Simulation summary

crystal	case	theory	remark	result
TiN(111) with a full monolayer of O at the next-layer N lattice sites and 1/3 ML H bonded to O	H2O adsorbed on a full inhibitor layer of trimethoxy(propyl)silane (bound by Si(nPr)(OMe)3 + H* → SiC5H13O2* + CH4O; 1.8 per nm²), A = 1.62 nm² per cell	transition-state theory on rev-vdW-DF2//r2SCAN+rVV10	r2SCAN+rVV10 missed its lab check on layers' densities and losses	Arrhenius parameter E_a of molecular desorption at 250 °C 0.53 eV; base-10 logarithm of the rate constant for desorption of the intact molecule in s⁻¹ at 150 °C 9.0; base-10 logarithm of the rate constant for desorption of the intact molecule in s⁻¹ at 250 °C 10.3; base-10 logarithm of the rate constant for desorption of the intact molecule in s⁻¹ at 350 °C 11.1; base-10 logarithm of the rate constant for desorption of the intact molecule in s⁻¹ at 450 °C 11.6
amorphous Si3N4 with 4.3×10¹⁴ cm⁻² NH2 and 4.3×10¹⁴ cm⁻² NH	reaction [C9H21NO3Si]H* + Hf(NMe2)4 → [C9H21NO3Si]Hf(NMe2)3* + HNMe2 (Hf(NMe2)4 = tetrakis(dimethylamido)hafnium) at a full inhibitor layer of (3-aminopropyl)triethoxysilane (bound by APTES → SiC9H22NO3* + H*; 1.7 per nm²), less one molecule per cell,, 10 Pa gas pressure, 1.16 nm² cell	transition-state theory on r2SCAN+rVV10	not checked against measurements; its edge-sharing tetrahedra may be unusually reactive; one patch of a glass that a learned potential made; the slab has a lower form; with estimated vibrations	log₁₀ of the net reaction rate per surface site (s⁻¹) at 150 °C, side reactions ignored -14.8; log₁₀ of the net reaction rate per surface site (s⁻¹) at 250 °C, side reactions ignored -13.5; log₁₀ of the net reaction rate per surface site (s⁻¹) at 350 °C, side reactions ignored -12.6
amorphous HfO2 surface bearing 6.7 OH groups per nm²	reaction O-H* + Mo(cht)(CO)3 → O-Mo(CO)3(cht·H)* (Mo(cht)(CO)3 = tricarbonyl(cycloheptatriene)molybdenum), 10 Pa gas pressure, 1.19 nm² cell	transition-state theory on optB88-vdW//r2SCAN+rVV10	r2SCAN+rVV10 missed its lab check on sticking probabilities; a higher saddle may lie on the way; a lower path may exist; one patch of a glass that a learned potential made; with estimated vibrations	decadic logarithm of the rate coefficient in s⁻¹ for reaction out of the adsorbed state at 250 °C -3.6
(NH2 + H)/Si(100)-(2×1) (1 NH2 and 1 H per dimer, all NH2 on the same side of the row)	reaction [C4H9S]* + Ru(tmm)(CO)3 → [C4H9S]Ru(tmm)(CO)2* + CO (Ru(tmm)(CO)3 = tricarbonyl(trimethylenemethane)ruthenium) at a full inhibitor layer of butanethiol (bound by BuSH + NH2* → C4H9S* + NH3; 3.4 per nm²), 10 Pa gas pressure, 1.18 nm² cell	transition-state theory on HSE06-D3(BJ)//r2SCAN+rVV10	not checked against measurements; a spectator ligand has slipped on or left its metal; an unconfirmed saddle; with estimated vibrations	log₁₀ of the net reaction rate per surface site (s⁻¹) at 150 °C, side reactions ignored -21.1; log₁₀ of the net reaction rate per surface site (s⁻¹) at 250 °C, side reactions ignored -17.1; log₁₀ of the net reaction rate per surface site (s⁻¹) at 350 °C, side reactions ignored -14.3
bare Cu(111)	Si2Cl6 adsorbed on a full inhibitor layer of aniline (bound by aniline → C6H6N* + ½ H2; 5.4 per nm²), 1.48 nm² cell	rev-vdW-DF2//r2SCAN+rVV10	not checked against measurements	adsorption energy for molecular (undissociated) adsorption, negative if favorable -0.33 eV
pristine W(110)	reaction Ta(NtBu)(NMe2)3 → C10H26N4Ta* + H* (by C-H scission; Ta(NtBu)(NMe2)3 = (tert-butylimido)tris(dimethylamido)tantalum) at a full inhibitor layer of butanethiol (bound by BuSH → C4H9S* + ½ H2; 6.1 per nm²), 10 Pa gas pressure, 1.48 nm² cell	transition-state theory on r2SCAN+rVV10	not checked against measurements; from a constrained structure, not a true saddle; the final products' energy is unknown; with estimated vibrations	log₁₀ of the net reaction rate per surface site (s⁻¹) at 150 °C, side reactions ignored -77.1; log₁₀ of the net reaction rate per surface site (s⁻¹) at 250 °C, side reactions ignored -63.7; log₁₀ of the net reaction rate per surface site (s⁻¹) at 350 °C, side reactions ignored -54.5
θ-TaN(0001) with a complete NH layer occupying the sites of the next N layer	reaction N-H* + Ru(EtCp)2 → N-Ru(EtCp)* + EtCpH (Ru(EtCp)2 = bis(ethylcyclopentadienyl)ruthenium), 10 Pa gas pressure, 0.89 nm² cell	transition-state theory on r2SCAN+rVV10	this method missed its lab check on sticking probabilities; a structure isn't fully relaxed; crowded by its periodic images	Arrhenius activation energy for reaction from the adsorbed state (250 °C) 3.35 eV; log10 of the prefactor of the reaction from the adsorbed state in s⁻¹ at 250 °C 13.8; decadic logarithm of the rate coefficient in s⁻¹ for reaction out of the adsorbed state at 250 °C -18.5; log10 of the reaction probability per impingement at T = 250 °C -26.9
amorphous MoO3 with an OH density of 4.1 nm⁻², as a model of native Mo oxide	reaction O-[C4H12NSi]* + HfCl4 → O-HfCl3* + [C4H12NSi]Cl at a full inhibitor layer of bis(dimethylamino)dimethylsilane (bound by SiMe2(NMe2)2 + H* → SiC4H12N* + C2H7N; 2.0 per nm²), less one molecule per cell,, A = 1.46 nm² per cell	rev-vdW-DF2//r2SCAN+rVV10	not checked against measurements; a surface atom is drawn up, over an unknown barrier; one patch of a glass that a learned potential made; the reference layer relaxed to a lower form	ΔE_r for forming the adsorbed products from the non-interacting reactants -0.62 eV; overall reaction energy, separated reactants to separated products -0.16 eV
bare NiAl(110)	reaction MoF6 → MoF5* + F*, 0.92 nm² cell, gas at 10 Pa	transition-state theory on optB88-vdW//r2SCAN+rVV10	r2SCAN+rVV10 missed its lab check on sticking probabilities; a higher saddle may lie on the way; a lower path may exist; other bonds change too; the adsorbed molecule has a nearly broken bond	log₁₀ of the net reaction rate per surface site (s⁻¹) at 150 °C, side reactions ignored 4.2; log₁₀ of the net reaction rate per surface site (s⁻¹) at 250 °C, side reactions ignored 4.2; log₁₀ of the net reaction rate per surface site (s⁻¹) at 350 °C, side reactions ignored 4.0; log₁₀ of the net reaction rate per surface site (s⁻¹) at 450 °C, side reactions ignored 3.8
bare C54 TiSi2(001) surface	reaction [C2H3O2]* + Hf(NMe2)4 → NMe2* + [C2H3O2]Hf(NMe2)3* (Hf(NMe2)4 = tetrakis(dimethylamido)hafnium) at a full inhibitor layer of acetic acid (bound by AcOH → C2H3O2* + H*; 3.2 per nm²), A = 1.57 nm² per cell	r2SCAN+rVV10	not checked against measurements; the slab has a lower form	ΔE_r for forming the adsorbed products from the non-interacting reactants -0.47 eV
wurtzite CoO(0001) with 5.7 bridging OH per nm² (a model of cobalt's native oxide), carrying the product of Ru(dmbd)(CO)3 → Ru(dmbd)(CO)2* + CO	reaction Ru(dmbd)(CO)2* + H2 → Ru(dmbd)(CO)(H2)* + CO, A = 1.40 nm² per cell	HSE06-D3(BJ)//r2SCAN+rVV10	not checked against measurements; other bonds change too	ΔE_r for forming the adsorbed products from the non-interacting reactants 0.95 eV; overall reaction energy, separated reactants to separated products 1.13 eV; ΔE_des (gaseous product) 0.18 eV
bare Ru(0001)	reaction Ru(acac)3 → Ru(acac)2* + acac* (Ru(acac)3 = tris(acetylacetonato)ruthenium) at a full inhibitor layer of aniline (bound by aniline → C6H6N* + ½ H2; 1.9 per nm²), less one molecule per cell,, 1.57 nm² cell	r2SCAN+rVV10	not checked against measurements	transition-state level, with the zero of energy at the separated reactants -2.18 eV; surface reaction barrier starting from the adsorbed state 0.98 eV; E_TS(inhibited) − E_TS(uninhibited), each at its best site 1.81 eV; ΔE_r for forming the adsorbed products from the non-interacting reactants -2.45 eV
amorphous SiO2 surface bearing 4.1 OH groups per nm²	reaction O-H* + Mn(iPr-amd)2 → O-Mn(iPr-amd)* + HiPr-amd (Mn(iPr-amd)2 = bis(N,N'-diisopropylacetamidinato)manganese) at a full inhibitor layer of (dimethylamino)trimethylsilane (bound by SiMe3(NMe2) + H* → SiC3H9* + C2H7N; 2.8 per nm²), 10 Pa gas pressure, 1.45 nm² cell	transition-state theory on optB88-vdW//r2SCAN+rVV10	not checked against measurements; a higher saddle may lie on the way; one patch of a glass that a learned potential made; the slab has a lower form; with estimated vibrations	Arrhenius activation energy for reaction from the adsorbed state (250 °C) 3.17 eV; decadic logarithm of the rate coefficient in s⁻¹ for reaction out of the adsorbed state at 250 °C -21.3; log10(k_rev/s⁻¹) at 250 °C -0.1; log10 of the reaction probability per impingement at T = 250 °C -29.9
hydroxylated monoclinic ZrO2(-111), with 4.5 bridging OH per nm², carrying the product of O-H* + Ru(cymene)(chd) → O-Ru(cymene)(chd·H)*	reaction Ru(cymene)(chd·H)* + H2 → Ru(chd·H)(H2)* + cymene (with the co-reactant's H-H bond parted), A = 1.33 nm² per cell	rev-vdW-DF2//r2SCAN+rVV10	not checked against measurements	overall reaction energy, separated reactants to separated products 1.83 eV
bare W-terminated (0001) surface of WC	reaction Ru(dmbd)(CO)3 → Ru(dmbd)(CO)2* + CO* (Ru(dmbd)(CO)3 = tricarbonyl(2,3-dimethylbutadiene)ruthenium), 10 Pa gas pressure, 0.88 nm² cell	transition-state theory on rev-vdW-DF2//r2SCAN+rVV10	this method missed its lab check on sticking probabilities; a lower path may exist; other bonds change too	decadic logarithm of the rate coefficient in s⁻¹ for reaction out of the adsorbed state at 250 °C 6.4
pristine Co(0001)	reaction CoCp(CO)2 → Co(C5H5)(CO)* + CO* (CoCp(CO)2 = dicarbonyl(cyclopentadienyl)cobalt), A = 0.84 nm² per cell	r2SCAN+rVV10	not checked against measurements	ΔE_r for forming the adsorbed products from the non-interacting reactants -3.14 eV